At the r²SCAN + T-matrix and Boltzmann transport level, Mg on the C site in 3C-silicon carbide (space group #216) (charge state 0, optimized geometry with off-center Mg, similar to an interstitial-vacancy complex) (remark: this method missed its lab check; may not be converged in the phonon mesh) shows a κL at 300 K with 1 × 10¹⁷ defects/cm³ of 502 W/(m·K), a κL at 300 K with 1 × 10¹⁸ defects/cm³ of 479 W/(m·K), a lattice thermal conductivity at 300 K for a defect concentration of 1 × 10¹⁹ cm⁻³ of 363 W/(m·K) and a phononic thermal conductivity at 300 K with 1 × 10²⁰ defects per cubic centimeter of 186 W/(m·K).